Calculated properties

crystal & symmetry & case & method & result \\
\hline
uzonite (As4S5) & - & Cu at an interstitial site & the study of a defect (r2SCAN+rVV10, against HSE06's band edges) & ΔE_f of the defect at midgap under optimal growth conditions for its formation 0.81 eV; midgap interstitial formation energy E_form relative to the elemental phase 0.24 eV \\
NbSe2Cl2 & P-1, triclinic & Te incorporated on the Cl sublattice & the study of a defect (r2SCAN+rVV10, against HSE06's band edges) & ΔE_f of the defect at midgap under optimal growth conditions for its formation 1.14 eV \\
Lu2O2(O2) & C2/m, monoclinic & Li at an interstitial site & the study of a defect (r2SCAN, against HSE06's band edges) & ΔE_f of the defect at midgap under optimal growth conditions for its formation 1.44 eV; midgap interstitial formation energy E_form relative to the elemental phase -1.64 eV \\
orthorhombic YF3 & Pnma & Li on Y's site & the study of a defect (r2SCAN, against HSE06's band edges, with one trapped carrier's self-interaction removed) & ΔE_f of the defect at midgap under optimal growth conditions for its formation -2.26 eV \\